Calculated properties

Q: What does r²SCAN+rVV10 give for B4SmTa (P6/mmm)?
A: The elongation ratio of the Wulff shape is 1, the flatness of the equilibrium crystal shape is 1.08, the percentage area of the main crystallographic form in the equilibrium habit is 35 %, the mean specific surface energy of the Wulff polyhedron is 2.77 J m⁻², the formation energy E_f of 5 nm NPs is -0.529 eV per atom and the sphericity Ψ of the equilibrium particle shape is 0.97.

Task: estimate the r2SCAN result for B6Nb5 (Cmmm).
Answer: elongation ratio of the Wulff shape 1.02, flatness of the equilibrium crystal shape 1.05, mean specific surface energy of the Wulff polyhedron 3.09 J m⁻², formation energy E_f of 5 nm NPs -0.578 eV per atom and sphericity Ψ of the equilibrium particle shape 0.95

Task: estimate the r2SCAN result for BPd2 (Pnnm).
Answer: elongation ratio of the Wulff shape 1.12, flatness of the equilibrium crystal shape 1.03, percentage area of the main crystallographic form in the equilibrium habit 25 %, mean specific surface energy of the Wulff polyhedron 1.627 J m⁻², formation energy E_f of 5 nm NPs -0.114 eV per atom and sphericity Ψ of the equilibrium particle shape 0.95

Task: estimate the r²SCAN+rVV10 result for PtY2Zn16 (R3m).
Answer: elongation ratio of the Wulff shape 1, flatness of the equilibrium crystal shape 1.032, mean specific surface energy of the Wulff polyhedron 1.50 J m⁻², formation energy E_f of 5 nm NPs -0.174 eV per atom and sphericity Ψ of the equilibrium particle shape 0.98

Q: What does r2SCAN give for N2TaTi (P4/mmm)?
A: The elongation ratio of the Wulff shape is 1.1, the flatness of the equilibrium crystal shape is 1, the percentage area of the main crystallographic form in the equilibrium habit is 69 %, the mean specific surface energy of the Wulff polyhedron is 1.39 J m⁻², the formation energy E_f of 5 nm NPs is -1.367 eV per atom and the sphericity Ψ of the equilibrium particle shape is 0.81.

Task: estimate the r2SCAN result for Ba3NiNb2O9 (P-3m1).
Answer: elongation ratio of the Wulff shape 1, flatness of the equilibrium crystal shape 1.198, percentage area of the main crystallographic form in the equilibrium habit 51 %, mean specific surface energy of the Wulff polyhedron 1.04 J m⁻², formation energy E_f of 5 nm NPs -2.850 eV per atom and sphericity Ψ of the equilibrium particle shape 0.94

Task: estimate the r2SCAN result for La2TiN3 (C2/c).
Answer: elongation ratio of the Wulff shape 1.07, flatness of the equilibrium crystal shape 1.1, percentage area of the main crystallographic form in the equilibrium habit 21 %, mean specific surface energy of the Wulff polyhedron 1.083 J m⁻², formation energy E_f of 5 nm NPs -1.506 eV per atom and sphericity Ψ of the equilibrium particle shape 0.93

Q: What does r²SCAN+rVV10 give for Cu2Li (Fd-3m)?
A: The elongation ratio of the Wulff shape is 1, the flatness of the equilibrium crystal shape is 1, the mean specific surface energy of the Wulff polyhedron is 1.419 J m⁻², the formation energy E_f of 5 nm NPs is 0.136 eV per atom and the sphericity Ψ of the equilibrium particle shape is 0.98.

Task: estimate the r2SCAN result for RhRuZr2 (Fm-3m).
Answer: elongation ratio of the Wulff shape 1, flatness of the equilibrium crystal shape 1, mean specific surface energy of the Wulff polyhedron 1.761 J m⁻², formation energy E_f of 5 nm NPs -0.494 eV per atom and sphericity Ψ of the equilibrium particle shape 0.93

Q: What does r2SCAN give for MgS2Y4 (Cmcm)?
A: The elongation ratio of the Wulff shape is 1.12, the flatness of the equilibrium crystal shape is 1.07, the percentage area of the main crystallographic form in the equilibrium habit is 50 %, the mean specific surface energy of the Wulff polyhedron is 0.924 J m⁻², the formation energy E_f of 5 nm NPs is -1.119 eV per atom and the sphericity Ψ of the equilibrium particle shape is 0.91.

Task: estimate the r²SCAN+rVV10 result for Ba2ZnTeO6 (Fm-3m).
Answer: elongation ratio of the Wulff shape 1, flatness of the equilibrium crystal shape 1, percentage area of the main crystallographic form in the equilibrium habit 47 %, mean specific surface energy of the Wulff polyhedron 1.27 J m⁻², formation energy E_f of 5 nm NPs -2.163 eV per atom and sphericity Ψ of the equilibrium particle shape 0.96

Task: estimate the r2SCAN result for rocksalt scandium antimonide.
Answer: elongation ratio of the Wulff shape 1, flatness of the equilibrium crystal shape 1, percentage area of the main crystallographic form in the equilibrium habit 100 %, mean specific surface energy of the Wulff polyhedron 0.594 J m⁻², formation energy E_f of 5 nm NPs -0.980 eV per atom and sphericity Ψ of the equilibrium particle shape 0.81

Task: estimate the r2SCAN result for C2Nb4Si (Cmcm).
Answer: elongation ratio of the Wulff shape 1.16, flatness of the equilibrium crystal shape 1.033, percentage area of the main crystallographic form in the equilibrium habit 55 %, mean specific surface energy of the Wulff polyhedron 2.20 J m⁻², formation energy E_f of 5 nm NPs -0.412 eV per atom and sphericity Ψ of the equilibrium particle shape 0.89

Q: What does r2SCAN give for HfMnSi (Pnma)?
A: The elongation ratio of the Wulff shape is 1.039, the flatness of the equilibrium crystal shape is 1.02, the percentage area of the main crystallographic form in the equilibrium habit is 36 %, the mean specific surface energy of the Wulff polyhedron is 2.13 J m⁻², the formation energy E_f of 5 nm NPs is -0.461 eV per atom and the sphericity Ψ of the equilibrium particle shape is 0.95.

Q: What does r2SCAN give for cubic magnesium peroxide?
A: The elongation ratio of the Wulff shape is 1, the flatness of the equilibrium crystal shape is 1, the percentage area of the main crystallographic form in the equilibrium habit is 100 %, the mean specific surface energy of the Wulff polyhedron is 1.05 J m⁻², the formation energy E_f of 5 nm NPs is -1.798 eV per atom and the sphericity Ψ of the equilibrium particle shape is 0.806.

Q: What does r2SCAN give for CrB-type HfAl (Cmcm)?
A: The elongation ratio of the Wulff shape is 1.02, the flatness of the equilibrium crystal shape is 1.03, the percentage area of the main crystallographic form in the equilibrium habit is 40 %, the mean specific surface energy of the Wulff polyhedron is 1.93 J m⁻², the formation energy E_f of 5 nm NPs is -0.168 eV per atom and the sphericity Ψ of the equilibrium particle shape is 0.95.

Task: estimate the r2SCAN result for Ba3NiO5 (I4/mcm).
Answer: elongation ratio of the Wulff shape 1.24, flatness of the equilibrium crystal shape 1, percentage area of the main crystallographic form in the equilibrium habit 63 %, mean specific surface energy of the Wulff polyhedron 0.662 J m⁻², formation energy E_f of 5 nm NPs -2.149 eV per atom and sphericity Ψ of the equilibrium particle shape 0.92

Task: estimate the r2SCAN result for Zr5BN4 (I4/m).
Answer: elongation ratio of the Wulff shape 1.02, flatness of the equilibrium crystal shape 1, mean specific surface energy of the Wulff polyhedron 1.62 J m⁻², formation energy E_f of 5 nm NPs -1.534 eV per atom and sphericity Ψ of the equilibrium particle shape 0.82

Task: estimate the r²SCAN+rVV10 result for GeScTa (P4/nmm).
Answer: elongation ratio of the Wulff shape 1, flatness of the equilibrium crystal shape 1.492, percentage area of the main crystallographic form in the equilibrium habit 33 %, mean specific surface energy of the Wulff polyhedron 1.86 J m⁻², formation energy E_f of 5 nm NPs -0.392 eV per atom and sphericity Ψ of the equilibrium particle shape 0.91

Q: What does r2SCAN give for ZrTiSi2 (Pmn21)?
A: The elongation ratio of the Wulff shape is 1.15, the flatness of the equilibrium crystal shape is 1.03, the percentage area of the main crystallographic form in the equilibrium habit is 35.8 %, the mean specific surface energy of the Wulff polyhedron is 1.78 J m⁻², the formation energy E_f of 5 nm NPs is -0.633 eV per atom and the sphericity Ψ of the equilibrium particle shape is 0.92.

Task: estimate the r²SCAN+U result for Cr5O12 (Pbcn).
Answer: elongation ratio of the Wulff shape 1.27, flatness of the equilibrium crystal shape 1.04, percentage area of the main crystallographic form in the equilibrium habit 23 %, mean specific surface energy of the Wulff polyhedron 0.76 J m⁻², formation energy E_f of 5 nm NPs -1.753 eV per atom and sphericity Ψ of the equilibrium particle shape 0.93

Q: What does r2SCAN give for F5SbSr (Pbcm)?
A: The elongation ratio of the Wulff shape is 1.59, the flatness of the equilibrium crystal shape is 1.03, the percentage area of the main crystallographic form in the equilibrium habit is 28 %, the mean specific surface energy of the Wulff polyhedron is 0.36 J m⁻², the formation energy E_f of 5 nm NPs is -3.221 eV per atom and the sphericity Ψ of the equilibrium particle shape is 0.89.

Task: estimate the r²SCAN+rVV10 result for full-Heusler HfInPd2.
Answer: elongation ratio of the Wulff shape 1, flatness of the equilibrium crystal shape 1, mean specific surface energy of the Wulff polyhedron 1.816 J m⁻², formation energy E_f of 5 nm NPs -0.499 eV per atom and sphericity Ψ of the equilibrium particle shape 0.95

Task: estimate the r2SCAN result for Co4Fe5 (I4/mmm).
Answer: elongation ratio of the Wulff shape 1, flatness of the equilibrium crystal shape 1, mean specific surface energy of the Wulff polyhedron 2.715 J m⁻², formation energy E_f of 5 nm NPs 0.089 eV per atom and sphericity Ψ of the equilibrium particle shape 0.96

Q: What does r²SCAN+rVV10 give for N5Nb4 (I4/m)?
A: The elongation ratio of the Wulff shape is 1, the flatness of the equilibrium crystal shape is 1.04, the percentage area of the main crystallographic form in the equilibrium habit is 56 %, the mean specific surface energy of the Wulff polyhedron is 1.747 J m⁻², the formation energy E_f of 5 nm NPs is -1.127 eV per atom and the sphericity Ψ of the equilibrium particle shape is 0.84.

Task: estimate the r²SCAN+U result for molybdenum sesquioxide (R-3c).
Answer: elongation ratio of the Wulff shape 1, flatness of the equilibrium crystal shape 1.12, percentage area of the main crystallographic form in the equilibrium habit 54 %, mean specific surface energy of the Wulff polyhedron 1.62 J m⁻², formation energy E_f of 5 nm NPs -1.766 eV per atom and sphericity Ψ of the equilibrium particle shape 0.91

Task: estimate the r²SCAN+U result for La2MgNiO6 (R-3).
Answer: elongation ratio of the Wulff shape 1, flatness of the equilibrium crystal shape 1.011, percentage area of the main crystallographic form in the equilibrium habit 48 %, mean specific surface energy of the Wulff polyhedron 1.41 J m⁻², formation energy E_f of 5 nm NPs -2.699 eV per atom and sphericity Ψ of the equilibrium particle shape 0.92

Task: estimate the r2SCAN result for CsCO2N5 (C2/c) (remark: with most of the surface rearranged).
Answer: elongation ratio of the Wulff shape 1.32, flatness of the equilibrium crystal shape 1.33, percentage area of the main crystallographic form in the equilibrium habit 43 %, mean specific surface energy of the Wulff polyhedron 0.10 J m⁻², formation energy E_f of 5 nm NPs -0.134 eV per atom and sphericity Ψ of the equilibrium particle shape 0.85

Q: What does r2SCAN give for BiZr3 (I-4)?
A: The elongation ratio of the Wulff shape is 1, the flatness of the equilibrium crystal shape is 1.02, the percentage area of the main crystallographic form in the equilibrium habit is 31 %, the mean specific surface energy of the Wulff polyhedron is 1.327 J m⁻², the formation energy E_f of 5 nm NPs is -0.073 eV per atom and the sphericity Ψ of the equilibrium particle shape is 0.96.

Task: estimate the r2SCAN result for Nb5Se4 (I4/m).
Answer: elongation ratio of the Wulff shape 1.88, flatness of the equilibrium crystal shape 1, percentage area of the main crystallographic form in the equilibrium habit 41 %, mean specific surface energy of the Wulff polyhedron 0.75 J m⁻², formation energy E_f of 5 nm NPs -0.678 eV per atom and sphericity Ψ of the equilibrium particle shape 0.88

Task: estimate the r2SCAN result for Nb6Si5 (Ibam).
Answer: elongation ratio of the Wulff shape 1.04, flatness of the equilibrium crystal shape 1.08, percentage area of the main crystallographic form in the equilibrium habit 19 %, mean specific surface energy of the Wulff polyhedron 2.129 J m⁻², formation energy E_f of 5 nm NPs -0.372 eV per atom and sphericity Ψ of the equilibrium particle shape 0.97

Task: estimate the r2SCAN result for BCo4Y (P6/mmm).
Answer: elongation ratio of the Wulff shape 1.03, flatness of the equilibrium crystal shape 1, percentage area of the main crystallographic form in the equilibrium habit 45 %, mean specific surface energy of the Wulff polyhedron 2.14 J m⁻², formation energy E_f of 5 nm NPs -0.008 eV per atom and sphericity Ψ of the equilibrium particle shape 0.97